Simulation summary

According to B2GP-PLYP-D3(BJ)//ωB97X-D3(BJ), the reaction IrOI2(g) → IrI2(g) + O(g) (remark: not checked against measurements) has a BDE at 0 K of 4.80 eV.
According to B2GP-PLYP-D3(BJ)//ωB97X-D3(BJ), the gas-phase dissociation SiH2(SH) → SiH(SH) + H (remark: not checked against measurements) has a BDE at 0 K of 2.27 eV.